Simulation summary

structurally distorted (100)-oriented cubic TaN with a bare surface, surface Ta atom (bonded to 5 N, and to C of the adsorbate; 0.5 Å below the adsorbate-free surface's top heavy atom) beside reacted acetylacetone (enol) (split into C5H7O (on Ta) and OH (on Ta)), at a coverage of 0.65/nm² by r2SCAN+rVV10 (remark: the thin slab distorts; the surface is metastable, as it has a lower form; other products may be lower) -> minimum bond distance r_min(Ta–N) 2.23 Å, largest bond length d(Ta–N) 2.42 Å, Ta–C(ads) bond length 2.13 Å
monoclinic LaNiGa (space group P2_1/c, No. 14), r2SCAN-optimized geometry with lattice parameters a < b < c by LAK -> resistivity-mean free path product ρλ in the constant-λ approximation (from the orientationally averaged conductivity) 33.8 ×10⁻¹⁶ Ω m²
wurtzite Al0.67Sc0.33N with La on 8.33% of the cation sites, (0001) film at -3% biaxial strain, one quasi-random Al28Sc16La4N48 cell by r2SCAN+rVV10 -> mean basal-plane Born effective charge of N (⊥ c) -2.91 e, average Born effective charge of N, ∥ c -3.01 e
elementary step CH3* + * → CH2* + H* on Rh(211) by harmonic transition-state theory on optB88-vdW//rev-vdW-DF2 (remark: the same calculation in rev-vdW-DF2 missed its lab check on barriers) -> 200 °C forward rate constant, log10(k/s⁻¹) 9.4, 300 °C forward rate constant, log10(k/s⁻¹) 10.0, 400 °C forward rate constant, log10(k/s⁻¹) 10.5, log10 of the reverse reaction rate per site in s⁻¹ at unit coverages and 300 °C 8.6
W (space group Im-3m), S trapped at a vacancy, vacancies in equilibrium, under 1 bar each of H2S and H2, if no compound forms by RPBE on rescaled r2SCAN geometries (remark: not checked against measurements) -> log₁₀ solubility of S (S/host atomic ratio) at 100 °C -38.6, log₁₀ solubility of S (S/host atomic ratio) at 400 °C -21.9, log₁₀ solubility of S (S/host atomic ratio) at 800 °C -14.1
α-cristobalite SiO2(101) surface with 2.4 OSi(CH3)3 and 2.4 OH groups per nm², C atom (in C3H6O2; bonded to 3 H and C) of reacted EtCOOH (turned into C4H9O2 (with CH3 from the slab, on Si)), at a coverage of 0.61/nm² by PBEsol ΔSCF on r2SCAN+rVV10 geometries (remark: not checked against measurements; one of several forms of this termination; other products may be lower) -> core-level C 1s binding-energy shift (relative to C bonded to 3 H and C in gaseous EtCOOH) -1.83 eV
amorphous In-Ga-Zn oxide (In:Ga:Zn = 2:1:3), O atom (bonded to 1 In and 3 Zn; 3.46 Å from the defect) at interstitial H (charge +1; as a hydroxyl; nearest metals Zn at 2.5 Å, In at 2.7 Å, In at 2.7 Å, In at 2.7 Å and Zn at 2.9 Å) by r2SCAN meta-GGA (remark: not checked against measurements; a learned potential made the glass; includes a lasting rearrangement of the glass; without the cell's charged background, about 0.2 eV higher per unit of positive charge; with the core hole its sign may differ) -> ΔEB(O 1s, initial state) with respect to the pristine-film O average -0.31 eV, change in the atom's initial-state O 1s binding energy on introducing the defect 0.15 eV
low-density a-InGaZnO4 (ρ = 5.53 g/cm³), O atom (bonded to 2 In, 1 Ga and 1 Zn; 3.88 Å from the defect) at an O vacancy holding one H (charge +1; as H on metal; the missing O was bonded to 2 In and 1 Ga; nearest metals Ga at 2.0 Å, In at 2.1 Å, In at 2.7 Å, Ga at 3.0 Å and Zn at 3.3 Å) by r2SCAN meta-GGA (remark: not checked against measurements; a learned potential made the glass; without the cell's charged background, about 0.2 eV higher per unit of positive charge; with the core hole its sign may differ) -> ΔEB(O 1s, initial state) with respect to the pristine-film O average 0.42 eV, change in the atom's initial-state O 1s binding energy on introducing the defect -0.01 eV
Si–Si bond cleavage in the silicon cluster model Si(SiH3)2(OH)-SiH3 by OH⁻ in the presence of N(CH3)4⁺ in aqueous solution, extra explicit H2O: 3, etchant: 1 mol/L, preassociated, mechanism: associative by LC-ωPBE-D3(BJ)/SMD//B3LYP-D4 (remark: this method missed its lab check; the change with temperature is unreliable) -> common logarithm of the transition-state theory (TST) rate per bond per second with 1 molar pre-associated etchant at 80 °C 4.8
cubic Ge (space group Fd-3m, No. 227), sheared along [11-2] on (111) with all other stress components relaxed to a constant 2 GPa hydrostatic tension, stress and strain in excess of their hydrostatic values by r2SCAN meta-GGA -> true shear stress τ at γ = 42% 6.21 GPa
model 3 of the polar SiO2/4H-SiC interfaces, O atom (bonded to 2 Si at 1.57 to 1.58 Å with an angle of 156°; 3.8 Å from the defect's centre; 2.8 Å into the amorphous SiO2 from the interface at the Si face (0001) of 4H-SiC) at a Si dangling bond (backed by three C) with added F (charge 0; 0.1 Å into the amorphous SiO2 from the interface at the Si face (0001) of 4H-SiC) in a stack by PBEsol ΔSCF on HSE06 geometries (remark: atoms' shifts narrowly missed their lab check; one small model of the interface) -> O 1s binding energy shift with respect to the same atom without the defect -0.04 eV, initial-state term of ΔEB(O 1s) relative to the same atom in the defect-free model -0.06 eV, core-hole screening contribution to the O 1s shift with respect to the same atom in the absence of the defect 0.02 eV
elementary step CH2CC(O)CHCCC* + * → CHCC(O)CHCCC* + H* on Ir(211) by RPBE//rev-vdW-DF2 (remark: not checked against measurements) -> reaction energy with each species adsorbed separately -0.41 eV
non-crystalline In-Zn oxide of metal composition In:Zn = 5:1, Zn atom (bonded to 4 O at 1.91 to 2.03 Å), non-defective cell, melt-quench realization 1 by r2SCAN with semicore states (remark: such values missed their lab check; a learned potential made the glass) -> ⁶⁷Zn C_Q 20.0 MHz
amorphous In-Ga-Zn oxide (In:Ga:Zn = 1:2:1), O atom (bonded to 3 In and 1 Ga; 2.78 Å from the defect) at an O vacancy holding two H (charge +2; as one H on metal and a hydroxyl; the missing O was bonded to 2 In, 1 Ga and 1 Zn; nearest metals Zn at 2.0 Å, Ga at 2.1 Å, In at 2.5 Å, In at 2.9 Å and Ga at 3.2 Å) by HSE06 on r2SCAN geometries (remark: such values missed their lab check; a learned potential made the glass) -> ¹⁷O QCC (C_Q) 2.06 MHz
Si-terminated hexagonal MoSi2(10-11) with one Mo atom 1.7 Å below the surface replaced by Ta by rev-vdW-DF2 -> height of Ta relative to the top atomic plane of the clean surface -1.55 Å, distance of Ta from the ideal lattice position 0.12 Å, shortest Ta–Si distance 2.62 Å, Bader net atomic charge Q(Ta) 0.85 e, maximum atomic displacement d_max in the host 0.09 Å
β-Si3N4 (space group P63/m), Be on Si's site, with the pure elements as reservoirs by rev-vdW-DF2 with HSE06 band edges (remark: not checked against measurements) -> formation energy with the Fermi level at midgap 0.45 eV, q minimizing the formation energy E_f(q) at EF = Eg/2 above the VBM -2 e
RuO4 on the (0001) surface of ruthenium precovered with 9.8 oxygen atoms per nm², 1.02 nm² of surface per periodic cell by rev-vdW-DF2 -> net Bader charge of the adsorbate -1.09 e, adsorption-induced work function shift Δφ 0.14 eV, highest harmonic vibrational frequency of the adsorbate 928 cm⁻¹
elementary step SiI2OC(CH3)(CHC(CH3)(O))* → acac* + SiI2* over the Ni/Si-terminated NiSi(111) slab, acac: acetylacetonate by harmonic transition-state theory on RPBE//rev-vdW-DF2 -> 200 °C forward rate constant, log10(k/s⁻¹) 5.4, 300 °C forward rate constant, log10(k/s⁻¹) 6.8, 400 °C forward rate constant, log10(k/s⁻¹) 7.9
O vacancy with added N near the amorphous HfO2/amorphous In3GaZn2O8 interface, 0.5 Å from interface 1 on the amorphous In3GaZn2O8 side by r2SCAN meta-GGA (remark: one site in one model; a metastable level in HSE06; the glass itself may hold the carrier; includes a wider rearrangement of the stack; the same calculation in HSE06 missed its lab check) -> E(+3/+2) − EV, with EV of amorphous In3GaZn2O8 0.89 eV, E(+2/+1) − EV, with EV of amorphous In3GaZn2O8 0.67 eV
amorphous HfO2 with 6.7 OH per nm², after replacing 6.7 OH per nm² by Cl, reaction OH(surface) + 1/2 Cl2(g) → Cl(surface) + 1/2 O2(g) + 1/2 H2(g), 1.20 nm² cell by RPBE//r2SCAN+rVV10 (remark: not checked against measurements; a rebuilt layer, which a real surface needn't reach; one patch of a glass that a learned potential made) -> integral reaction energy at this coverage, averaged from zero coverage 1.41 eV
H2S adsorbed on bare monoclinic ZrO2(-111), coverage 0.75 per nm², reacted: split into SH (on Zr) and H (on O), 1 S-H bond opened by ωB97M-V//r2SCAN+rVV10 (remark: not checked against measurements; other products may be lower) -> reactive adsorption energy relative to the gas-phase molecule (negative = exothermic) -1.58 eV
RP-phase Sr5Ti4O13, stress-free, space group Ccce, the ideal Ruddlesden-Popper cell's axes a ≤ b, single domain at 0 K and fixed strain by r2SCAN+rVV10 with PBEsol's Born charges and ε∞ (remark: this method missed its lab check; a very soft mode makes the permittivity uncertain along one axis; functionals disagree over twofold along one direction; functionals disagree on whether it's polar; the soft mode is very sensitive to the pseudopotentials) -> lowest principal static dielectric constant 48.5, intermediate principal static dielectric constant 530, highest principal value of the static permittivity tensor 610
amorphous In-Zn oxide (In:Zn = 1:1), In atom (neighbours O at 2.03, 2.09, 2.12, 2.18 and 2.32 Å; nearest metal Zn at 3.11 Å; 3.28 Å from the defect) at interstitial H (charge 0; as H on metal; nearest metals Zn at 1.7 Å, Zn at 1.8 Å, In at 2.4 Å, Zn at 3.2 Å and In at 3.3 Å) by LAK on r2SCAN geometries (remark: a learned potential made the glass; the structure isn't a minimum in HSE06; this form is never the stable one in HSE06) -> s-orbital spin population in the atom's PAW sphere -0.002 electrons, p-orbital spin population in the atom's PAW sphere -0.002 electrons, d contribution to the atomic spin moment inside the PAW sphere 0.000 electrons
wurtzite GaN (space group P63mc), Sb on N's site, charge +1, spin 1/2, about C1 symmetry, nucleus: Ga with 4 N at 1.92 to 1.95 Å, 4.98 Å from the atom with the most spin by r2SCAN on HSE06 geometries (remark: the isotropic part lacks core polarization; in a test radical the isotropic part was over 25% off the all-electron value) -> ⁶⁹Ga isotropic hyperfine coupling 18.3 MHz, ⁶⁹Ga anisotropic hyperfine parameter b (A∥ = a + 2b) 3.78 MHz
HF/fluorinated α-Al2O3(0001), θ(HF) = 5.8 nm⁻², bridging F before adsorption 15.3 nm⁻², simulation cell with a 1.37 nm² cross-section parallel to the surface by r2SCAN+rVV10 (remark: a rebuilt layer, which a real surface needn't reach; from a provisional projection) -> mean pre-modification ICOHP of the unbroken back bonds to Al for a lifted surface O atom that binds 2 added H -4.21 eV, mean post-modification ICOHP of the unbroken back bonds to aluminum for a lifted surface oxygen atom bonded to 2 of the added hydrogen atoms -5.41 eV
CH3NH2* dissociation to CH3* + NH2* on RuAl(100)-Al by harmonic transition-state theory on optB88-vdW//rev-vdW-DF2 (remark: the same calculation in rev-vdW-DF2 missed its lab check on barriers; the program warned about an electronic state) -> 200 °C forward rate constant, log10(k/s⁻¹) -3.4, 300 °C forward rate constant, log10(k/s⁻¹) -0.4, 400 °C forward rate constant, log10(k/s⁻¹) 1.7
gaseous AlH, name: aluminium monohydride by CCSD(T)//ωB97X-D3(BJ) -> IE_v 8.30 eV, adiabatic ionization potential 8.29 eV
isolated neutral Ga–Pt atom pair, lowest potential curve found, separated-atom asymptote set to zero by scalar-relativistic LDA (remark: not checked against measurements) -> interatomic potential energy U(r) at r = 0.8 Å 483.2 eV, interatomic potential energy U(r) at r = 0.9 Å 293.2 eV
gaseous Co(CO)2(NO)(OH2), name: aquadicarbonyl(nitrosyl)cobalt by PBE0-D3(BJ)//ωB97X-D3(BJ) (remark: not checked against measurements) -> IE_v 7.54 eV, adiabatic ionization potential 6.95 eV, adiabatic EA (anion relaxes to weakly associated fragments) 1.60 eV, vertical electron detachment energy of the weakly bound anionic fragment complex 2.50 eV
elementary step CH3N(CH)CH2* + * → CH3N(CH)CH* + H* on Mo(110) by optB88-vdW//rev-vdW-DF2 (remark: the same calculation in rev-vdW-DF2 missed its lab check) -> forward barrier Ea,fwd, referenced to the adsorbed reactant 0.56 eV
cyclo[CH2CH2CH2CH2CHCH] adsorbed on Ru/Si-terminated CsCl-type RuSi(110) by detailed balance with unit sticking on optB88-vdW//rev-vdW-DF2 (remark: the same calculation in rev-vdW-DF2 missed its lab check on binding energies) -> log₁₀ of the desorption rate coefficient in s⁻¹ at 200 °C 8.0, log₁₀ of the desorption rate coefficient in s⁻¹ at 300 °C 9.5, log₁₀ of the desorption rate coefficient in s⁻¹ at 400 °C 10.6
gas-phase reaction V(NtBu)(OtBu)3 → V(NtBu)(OtBu)2 + OtBu by r2SCAN-D4//PBE0-D3(BJ) (remark: not checked against measurements) -> bond dissociation enthalpy, ΔH_298 367.3 kJ mol⁻¹